Simulation summary

We ran r2SCAN on tetragonal Ge2 Pd1 Sn1 Sr1 (I4mm, no. 107) and found that its reflectivity for light of wavelength 450 nm is 50 %, its reflectivity for light of wavelength 550 nm is 50 %, its reflectivity for light of wavelength 633 nm is 52 % and its reflectivity for light of wavelength 650 nm is 54 %.

We ran r2SCAN on orthorhombic Ga1 Ru5 Y6 (Immm, no. 71) and found that its reflectivity for light of wavelength 450 nm is 38 %, its reflectivity for light of wavelength 550 nm is 47 %, its reflectivity for light of wavelength 633 nm is 55 % and its reflectivity for light of wavelength 650 nm is 56 %.

When RuPdZnGa (Pmmm) is calculated with r2SCAN, the reflectivity for light of wavelength 450 nm is 50 %, the reflectivity for light of wavelength 550 nm is 49 %, the reflectivity for light of wavelength 633 nm is 54 % and the reflectivity for light of wavelength 650 nm is 55 %.

We ran r2SCAN on trigonal Ge1 Ni3 Zn2 (P-3m1, no. 164) and found that its reflectivity for light of wavelength 450 nm is 41 %, its reflectivity for light of wavelength 550 nm is 44 %, its reflectivity for light of wavelength 633 nm is 49 % and its reflectivity for light of wavelength 650 nm is 50 %.

We ran r2SCAN on BaPd6Ga4 (P-6m2) and found that its reflectivity for light of wavelength 450 nm is 51 %, its reflectivity for light of wavelength 550 nm is 52 %, its reflectivity for light of wavelength 633 nm is 55 % and its reflectivity for light of wavelength 650 nm is 56 %.

When monoclinic C2 Sc2 V1 (C2/c, no. 15) is calculated with r2SCAN, the reflectivity for light of wavelength 450 nm is 41 %, the reflectivity for light of wavelength 550 nm is 36 %, the reflectivity for light of wavelength 633 nm is 33 % and the reflectivity for light of wavelength 650 nm is 33 %.

We ran r2SCAN on BaRhZn2In (P4/mmm) and found that its reflectivity for light of wavelength 450 nm is 54 %, its reflectivity for light of wavelength 550 nm is 44 %, its reflectivity for light of wavelength 633 nm is 41 % and its reflectivity for light of wavelength 650 nm is 41 %.

We ran r2SCAN on rhombohedral Al2 Au4 La1 Sc1 (R-3m, no. 166) and found that its reflectivity for light of wavelength 450 nm is 48 %, its reflectivity for light of wavelength 550 nm is 55 %, its reflectivity for light of wavelength 633 nm is 66 % and its reflectivity for light of wavelength 650 nm is 67 %.